DFT-HSE06 run on CuAu-ordered Ga0.5Al0.5As, Pb_{Ga}, an ordered alloy finished: nearest-neighbour distance d_NN of Pb (neighbour: As), charge +1 = 2.64 angstrom, distance of the Pb atom from the lattice site, charge +1 = 0.01 angstrom, nearest-neighbour distance d_NN of Pb (neighbour: As), charge 0 = 2.73 angstrom, distance of the Pb atom from the lattice site, charge 0 = 0.07 angstrom, nearest-neighbour distance d_NN of Pb (neighbour: As), charge -1 = 2.79 angstrom, distance of the Pb atom from the lattice site, charge -1 = 0.40 angstrom